crystal  symmetry  case  functional  remark  result
trigonal ScCuTe2  P3m1, No. 156  (11-20) facet, 8.5 Å film  HSE03  -  computed smallest direct gap 1.685 eV
tetragonal SrLaAlO4  I4mm, No. 107  -  PW91  -  computed widest gap in the density of states around EF 3.134 eV; computed occupied-unoccupied gap 3.134 eV
trigonal InGa3Se4  P3m1, No. 156  neutral Ga-on-Se antisite defect (Ga_Se) (site 3 of 4), 32-atom cell  PBE+D3(BJ)  doubtful: the moment doesn't fit the electron count, so bands are partly filled on this k-mesh  total magnetic moment per cell 0.778 Bohr magnetons; largest local magnetic moment (spin contribution) 0.096 Bohr magnetons
orthorhombic VNbSe4  Cmmm, No. 65  (100) facet, 17.3 Å film  DFT (PBEsol)  -  workfunction 5.0 eV